rVV10 gives a neutral selenium-on-molybdenum antisite defect (SeMo) (next to 6 S) in NbMo3S7Se (Pm) (24-atom simulation cell) an electronic density of states near the Fermi level (within about 0.4 eV) of 0.250 states/eV per atom.
GGA-PBEsol predicts that a neutral rhodium-on-iridium antisite defect (RhIr) (site 2 of 2) in MoIr6Rh (P-6m2) (24-atom simulation cell) has an electronic density of states near the Fermi level (within about 0.4 eV) of 0.990 states/eV per atom.
HSE06 hybrid DFT gives a neutral carbon vacancy (VC) (next to 3 Ti and 3 W) in Ti2WTa2C5 (R3m) (40-atom simulation cell) an electronic density of states near the Fermi level (within about 0.4 eV) of 0.270 states/eV per atom.
GGA-PBEsol predicts that chromium-site cadmium (CdCr) in TiCr2 (Fd-3m) (substitution level 1/16) has an electronic density of states near the Fermi level (within about 0.4 eV) of 0.867 states/eV per atom.
HSE06 hybrid DFT gives a neutral zinc vacancy (VZn) (next to 12 Zn) in HfAgZn14 (Amm2) (32-atom simulation cell) an electronic density of states near the Fermi level (within about 0.4 eV) of 0.265 states/eV per atom.
GGA-PBEsol predicts that Ag5Cu3 (C2/m) (remark: doubtful) has an electronic density of states near the Fermi level (within about 0.4 eV) of 0.267 states/eV per atom.
HSE06 hybrid DFT gives C substituting for O in Ti6O (C2/m) (1 in 4) an electronic density of states near the Fermi level (within about 0.4 eV) of 0.462 states/eV per atom.
HISS gives BaPt2Ga2 (I4/mmm) an electronic density of states near the Fermi level (within about 0.4 eV) of 0.440 states/eV per atom.
vdW-DF2 predicts that gold-site germanium (GeAu) in TiAu2 (I4/mmm) (substitution level 1/18) has an electronic density of states near the Fermi level (within about 0.4 eV) of 0.748 states/eV per atom, a spin polarization ratio near the Fermi energy of 15.77 %, a net spin magnetic moment per cell of 4.748 Bohr magnetons and a maximum local spin moment of 0.626 Bohr magnetons.
LAK gives La4Pd3Rh (Cm) an electronic density of states near the Fermi level (within about 0.4 eV) of 0.662 states/eV per atom.
r2SCAN meta-GGA gives silver-site gold (AuAg) (site 1 of 4) in Ag4Cu3Al (R3m) (substitution level 1/16) an electronic density of states near the Fermi level (within about 0.4 eV) of 0.272 states/eV per atom.
PBEsol+D3(BJ) predicts that Mg7CuSi4 (Pm) (large pair separation) has an electronic density of states near the Fermi level (within about 0.4 eV) of 0.281 states/eV per atom.
GGA-PBEsol gives Ag substituting for Ni in NiAl3 (Pnma) (1 in 8) an electronic density of states near the Fermi level (within about 0.4 eV) of 0.288 states/eV per atom.
GGA-PBEsol predicts that RbMn2Cr3S8 (Cm) has an electronic density of states near the Fermi level (within about 0.4 eV) of 0.502 states/eV per atom, a spin polarization ratio near the Fermi energy of -27.43 %, a maximum local spin moment of 2.737 Bohr magnetons and an E_mix (ref. RbCr5S8 and RbMn5S8, both C2/m) of 10.77 meV atom⁻¹.
r2SCAN meta-GGA predicts that Ru3CuAl4 (Pmmm) has an electronic density of states near the Fermi level (within about 0.4 eV) of 0.276 states/eV per atom.
vdW-DF2 gives La6SbBi2As3 (C2) an electronic density of states near the Fermi level (within about 0.4 eV) of 0.193 states/eV per atom.
GGA-PBEsol gives Pb substituting for Ga in Co7Ga (Fm-3m) (1 in 4) an electronic density of states near the Fermi level (within about 0.4 eV) of 1.371 states/eV per atom, a spin polarization ratio near the Fermi energy of -58.01 %, a net spin magnetic moment per cell of 39.97 Bohr magnetons and a maximum local spin moment of 1.615 Bohr magnetons.
HSE06 hybrid DFT predicts that Sn7C (P-43m) has an electronic density of states near the Fermi level (within about 0.4 eV) of 0.245 states/eV per atom.
r2SCAN meta-GGA predicts that N substituting for S (next to 1 Co and 3 Ni) in FeCoNi4S8 (I-4m2) (1 in 16) has an electronic density of states near the Fermi level (within about 0.4 eV) of 0.504 states/eV per atom.
r2SCAN meta-GGA gives niobium-site gold (AuNb) (11-fold site) in Nb5Si3 (pentaniobium trisilicide) (I4/mcm) (Au doping level: 5%) an electronic density of states near the Fermi level (within about 0.4 eV) of 0.392 states/eV per atom.
HISS gives gold-site cadmium (CdAu) (14-fold site) in LaScAu4In2 (R-3m) (substitution level 1/16) an electronic density of states near the Fermi level (within about 0.4 eV) of 0.338 states/eV per atom.
HISS gives Hf2Zr2TaSe10 (P-3m1) an electronic density of states near the Fermi level (within about 0.4 eV) of 0.178 states/eV per atom.
GGA-PBEsol gives a neutral H interstitial in RhPt2 (I4/mmm) (27-atom cell) an electronic density of states near the Fermi level (within about 0.4 eV) of 1.520 states/eV per atom.
r2SCAN meta-GGA gives platinum-site indium (InPt) (next to 6 Te) in mitrofanovite Pt3Te4 (R-3m) (substitution level 1/12) an electronic density of states near the Fermi level (within about 0.4 eV) of 0.381 states/eV per atom.
DFT-LDA predicts that a neutral native boron interstitial (B_i) in Mg2Ni3B (R-3m) (24-atom simulation cell) has an electronic density of states near the Fermi level (within about 0.4 eV) of 0.416 states/eV per atom.
GGA-PBEsol predicts that Cu substituting for Pd in BaPdGa6 (P4/mmm) (1 in 4) has an electronic density of states near the Fermi level (within about 0.4 eV) of 0.305 states/eV per atom.
GGA-PBEsol predicts that Au5Cu3 (P4/mmm) has an electronic density of states near the Fermi level (within about 0.4 eV) of 0.301 states/eV per atom.
r2SCAN meta-GGA gives LaPd4In2 (I4/mmm) an electronic density of states near the Fermi level (within about 0.4 eV) of 0.407 states/eV per atom.
DFT-LDA predicts that a neutral V vacancy (13-fold site) in V6Ge2P (P31m) (27-atom cell) has an electronic density of states near the Fermi level (within about 0.4 eV) of 0.928 states/eV per atom.
GGA-PBEsol gives a neutral native titanium interstitial (Ti_i) in Ti3Ag3S8 (R-3m) (28-atom simulation cell) (remark: doubtful: the cells may differ in a second way, such as a distortion that only some of them made, so their differences needn't come from the stated change) an electronic density of states near the Fermi level (within about 0.4 eV) of 0.466 states/eV per atom.
GGA-PBEsol gives a neutral native bismuth interstitial (Bi_i) in Ti6Bi2N (P-3m1) (27-atom simulation cell) an electronic density of states near the Fermi level (within about 0.4 eV) of 0.834 states/eV per atom.
HISS gives Sc3Pd2Ge4 (C2/m) an electronic density of states near the Fermi level (within about 0.4 eV) of 0.258 states/eV per atom.